First-principles data

According to r²SCAN, Ti2InC (P63/mmc) has a DOS within ~0.2 eV of EF of 0.292 states/eV per atom. According to GGA-PBEsol, CoPtGe (F-43m) (on the lattice of RhPtGe) has a DOS within ~0.2 eV of EF of 0.682 states/eV per atom, a ⟨vF⟩ of 4.364 10⁵ m/s and a maximum local spin moment of 0.000 μB. At the r²SCAN level, SrMgCuSi₂ (I4̄m2) shows a DOS within ~0.2 eV of EF of 0.224 states/eV per atom, an isotropically averaged Drude plasma energy of 4.324 eV, an ωp (basal plane) of 4.477 eV, an intraband plasma frequency ωp (E ∥ c) of 4.000 eV, an orientationally averaged ρλ figure of merit of 21.00 10⁻¹⁶ Ω m² and a basal-plane ρλ of 20.42 10⁻¹⁶ Ω m². According to r²SCAN, Nb₃Ru (Fm3̄m) (under 10 GPa pressure) has a DOS within ~0.2 eV of EF of 0.521 states/eV per atom and a ⟨vF⟩ of 5.779 10⁵ m/s. At the vdW-DF level, hexagonal Sb₂Te (uniaxially strained by +0.8% along [11̄00]) shows a DOS within ~0.2 eV of EF of 0.071 states/eV per atom, an E(ε) − E(0) of 0.496 meV/atom and a uniaxial tensile stress (negative in compression) of 0.339 GPa. According to r²SCAN, BaLa₂Au (P4mm) has a DOS within ~0.2 eV of EF of 1.306 states/eV per atom, a ⟨vF⟩ of 2.677 10⁵ m/s, an isotropically averaged Drude plasma energy of 3.266 eV, an ωp (basal plane) of 3.380 eV, an intraband plasma frequency ωp (E ∥ c) of 3.024 eV and an orientationally averaged ρλ figure of merit of 16.65 10⁻¹⁶ Ω m². According to HSE, Zr2MoAg (P4/mmm) has a DOS within ~0.2 eV of EF of 0.671 states/eV per atom and a ⟨vF⟩ of 4.516 10⁵ m/s. According to optB88-vdW, CaPdPtGa₂ (I4̄m2) has a DOS within ~0.2 eV of EF of 0.482 states/eV per atom. According to AM05, TiPd₇ (Fm3̄m) has a DOS within ~0.2 eV of EF of 1.134 states/eV per atom. At the HSE level, CaAlGa2 (Cmcm) shows a DOS within ~0.2 eV of EF of 0.260 states/eV per atom. At the HSE level, HfMoS₃Te (P3m1) shows a DOS within ~0.2 eV of EF of 0.227 states/eV per atom. According to GGA-PBEsol, V₃Nb₃Pt₂ (Pmm2) has a DOS within ~0.2 eV of EF of 1.412 states/eV per atom, a G_Hill of 91.86 GPa, an E_Hill of 242.8 GPa, a ν_VRH of 0.322, a polycrystalline longitudinal sound velocity of 5.594 km/s and a polycrystalline transverse sound velocity of 2.868 km/s. At the r²SCAN level, Cu₄AgAl₅ (P4/mmm) shows a DOS within ~0.2 eV of EF of 0.302 states/eV per atom. According to HSE12s, AuAg (I4₁/amd) has a DOS within ~0.2 eV of EF of 0.238 states/eV per atom and a ⟨vF⟩ of 13.89 10⁵ m/s. At the MS0 level, YRuGa (P6̄2m) (constrained to the ScRuGa lattice) shows a DOS within ~0.2 eV of EF of 0.613 states/eV per atom. According to HSE, Ru₂RhAl₃ (Cmmm) has a DOS within ~0.2 eV of EF of 0.299 states/eV per atom. At the WC level, HfRhNiCu (Pmmm) (+0.8% (001) biaxial strain) shows a DOS within ~0.2 eV of EF of 0.282 states/eV per atom, a ⟨vF⟩ of 2.992 10⁵ m/s, an E(ε) − E(0) of 1.483 meV/atom and a mean in-plane stress σ∥ (positive = tensile) of 2.226 GPa. At the HSEsol level, MnCo₂Pb (Fm3̄m) shows a DOS within ~0.2 eV of EF of 0.591 states/eV per atom, a spin polarization around the Fermi energy of -64.49 % and a maximum local spin moment of 4.114 μB. At the r2SCAN+SOC level, SrRh₂Sn₂ (I4/mmm) shows a DOS within ~0.2 eV of EF of 0.367 states/eV per atom. At the GGA-PBEsol level, WMo8 (I4/mmm) (+1.2% biaxial strain in the (100) plane) shows a DOS within ~0.2 eV of EF of 0.612 states/eV per atom, an E(ε) − E(0) of 7.534 meV/atom and a mean in-plane stress σ∥ (positive = tensile) of 6.437 GPa. At the DFT-LDA level, ScSbS₂ (C2/c) shows a DOS within ~0.2 eV of EF of 0.166 states/eV per atom. According to GGA-PBEsol, BaAl2PtSi (I4mm) has a DOS within ~0.2 eV of EF of 0.456 states/eV per atom, a G_Hill of 45.50 GPa, an E_Hill of 116.1 GPa, a C11 of 135.7 GPa, a C12 of 52.28 GPa and a C13 of 64.92 GPa. At the WC level, Mg₄LaAg (P4/mmm) (remark: doubtful) shows a DOS within ~0.2 eV of EF of 0.587 states/eV per atom. According to HSE, Pd₃Au (I4/mmm) (under 8 GPa pressure) has a DOS within ~0.2 eV of EF of 0.895 states/eV per atom and a ⟨vF⟩ of 4.162 10⁵ m/s. At the r²SCAN level, LaAgCuAl3 (P-6m2) shows a DOS within ~0.2 eV of EF of 0.281 states/eV per atom, an isotropically averaged Drude plasma energy of 4.396 eV, an ωp (basal plane) of 4.516 eV, an intraband plasma frequency ωp (E ∥ c) of 4.146 eV, an orientationally averaged ρλ figure of merit of 18.19 10⁻¹⁶ Ω m² and a basal-plane ρλ of 16.82 10⁻¹⁶ Ω m². According to GGA-PBEsol, ZrTiNbAu (P4mm) has a DOS within ~0.2 eV of EF of 1.033 states/eV per atom, a G_Hill of 43.55 GPa, an E_Hill of 118.8 GPa, a C11 of 181.0 GPa, a C12 of 138.9 GPa and a C13 of 121.7 GPa. At the rVV10 level, Hf₂VS₃Te₃ (P3m1) shows a DOS within ~0.2 eV of EF of 0.469 states/eV per atom, a spin polarization around the Fermi energy of 51.66 %, a G_Hill of 17.65 GPa, an E_Hill of 44.65 GPa, a C11 of 79.99 GPa and a C12 of 23.63 GPa. According to GGA-PBEsol, Cd₂Zn₃ (P3̄m1) (constrained to the Au₂Zn₃ lattice) has a DOS within ~0.2 eV of EF of 0.242 states/eV per atom. At the DFT-LDA level, TaNb₃PN₃ (Cm) shows a DOS within ~0.2 eV of EF of 0.064 states/eV per atom. At the GGA-PBEsol level, Ta₂ZnAl (I4/mmm) shows a DOS within ~0.2 eV of EF of 0.503 states/eV per atom, a C11 of 193.8 GPa, a C12 of 195.8 GPa, a C13 of 127.8 GPa, a C33 of 214.9 GPa and a C44 of 114.6 GPa. According to r2SCAN+rVV10, NbAuAl (P6₃/mmc) has a DOS within ~0.2 eV of EF of 0.613 states/eV per atom. According to rVV10, TiSe2 (P63mc) (+0.8% biaxial strain in the (0001) plane) has a DOS within ~0.2 eV of EF of 0.363 states/eV per atom, an E(ε) − E(0) of 1.076 meV/atom and a mean in-plane stress σ∥ (positive = tensile) of 0.990 GPa.